Computed values

Formula	Space group	System	Functional	Remark	Substitution energy E_sub [eV]
ordered Sn0.125Ge0.125Si0.75	Amm2, no. 38	substitutional In impurity at the Ge site, substituted fraction x = 1/4	PBEsol	doubtful	0.7